We ran r²SCAN+rVV10 on a vacuum-separated Hf0.5Zr0.5O2 (101) slab containing 6 cation planes and constructed from the non-centrosymmetric orthorhombic structure (space group Pca2_1) (polar axis c, Hf and Zr in alternate planes, with 1 × (F⁻ added on the positive face and O replaced by F on the negative face) per 37 Å² cell) (remark: not checked against measurements) and found that its in-plane surface stress τ in the direction of the 5.04 Å cell vector (positive in tension) is -0.24 N/m, its surface stress in the in-plane direction orthogonal to the 5.04 Å edge of the surface cell (positive values tensile) is 2.84 N/m and its magnitude of the surface shear stress along the 5.04 Å cell edge is 0.08 N/m.
We ran r²SCAN+rVV10 on a vacuum-separated HfO2 (110) slab containing 8 cation planes and constructed from the non-centrosymmetric orthorhombic structure (space group Pca2_1) (polar axis c, with 3 HCl taken up on each face per 36 Å² cell) (remark: not checked against measurements) and found that its in-plane surface stress τ in the direction of the 5.04 Å cell vector (positive in tension) is -2.74 N/m, its surface stress in the in-plane direction orthogonal to the 5.04 Å edge of the surface cell (positive values tensile) is -2.01 N/m and its magnitude of the surface shear stress along the 5.04 Å cell edge is 0.30 N/m.